CH₃CH₂NHCH₃(ads) → CH₃CHNHCH₃(ads) + H(ads) on the Ru(10-15) surface by r2SCAN+rVV10//rev-vdW-DF2 (remark: not checked against measurements) → reaction energy with each species adsorbed separately -0.41 eV
a-TiO₂ (4.1 OH/nm²), reaction BuPO3H2* → BuPO3H2 at a full inhibitor layer of butylphosphonic acid (bound by BuPO3H2 + OH* → PC4H10O3* + H2O; 3.4 per nm²), cell footprint 1.46 nm² by optB88-vdW//r2SCAN+rVV10 (remark: r2SCAN+rVV10 missed its lab check on layers' densities and losses; one patch of a glass that a learned potential made) → ΔE_rxn (adsorbed products) 1.19 eV, reaction energy including product desorption 2.93 eV, E_des of the gaseous product 1.74 eV
AlHI_ads → AlI_ads + H_ads on aluminum-terminated Al₃Ta(110) by r2SCAN+rVV10//rev-vdW-DF2 (remark: this method puts whole depositions too far uphill; the surface itself rearranges) → reaction energy with each species adsorbed separately 0.70 eV
a-SiO₂ (4.1 OH/nm²), reaction O-H* + MoCl5 → O-MoCl4* + HCl at a full inhibitor layer of (3-aminopropyl)triethoxysilane (bound by APTES + H* → SiC7H18NO2* + C2H6O; 1.4 per nm²), cell footprint 1.45 nm² by r2SCAN+rVV10 (remark: not checked against measurements; one patch of a glass that a learned potential made; the separated products may be too high; the slab has a lower form) → net reaction energy with reactants and products at infinite separation 0.24 eV
clean Cu(111), reaction Hf(OtBu)4 → C16H35HfO4* + H* (by C-H scission; Hf(OtBu)4 = tetrakis(tert-butoxo)hafnium), cell footprint 1.48 nm² by RPBE//r2SCAN+rVV10 (remark: not checked against measurements) → ΔEr for forming the adsorbed products from the non-interacting reactants, with the surface annealed 3.75 eV
C–H bond cleavage in adsorbed cyclopentadiene to give adsorbed Cp and H on Al/Ni-terminated NiAl(110) by r2SCAN+rVV10//rev-vdW-DF2 (remark: not checked against measurements) → reaction energy with each species adsorbed separately -0.38 eV
Al(C₂H₅)(CH₃)* → Al(CH₃)* + C₂H₅* on Al-terminated Al₃Ti(110) by rev-vdW-DF2 (remark: this method puts whole depositions too far uphill) → reaction energy with each species adsorbed separately 0.01 eV
the reaction MoO2(C2H5)F* → MoO2(C2H4)F* + H* on Mo(110) by rev-vdW-DF2 (remark: this method puts whole depositions too far uphill) → reaction energy with each species adsorbed separately -0.85 eV